Simulation summary

## lithium ozonide (Cmcm, No. 63)
r2SCAN results
ρ_calc: 2.36 g/cc
E_compound − E_competing phases: 156 meV atom⁻¹
crystal binding energy relative to isolated atoms: 3.15 eV/atom

## Tb2RuAl3 (R-3m, No. 166)
PBE results
formation energy per atom: -0.55 eV/atom

## rubidium(I) oxide (P-6, No. 174)
r2SCAN results
ρ_calc: 4.33 g/cc
E_compound − E_competing phases: 31 meV atom⁻¹
crystal binding energy relative to isolated atoms: 2.47 eV/atom
measured: Rb2O (Fm-3m): cohesive energy 2.57 eV per atom; Rb2O (cubic, Fm-3m): density 4 g/cm³ (298 K)

## RbTiF5 (Imma, No. 74)
r2SCAN results
computed smallest valence-to-conduction band separation at the same k-point: 5.13 eV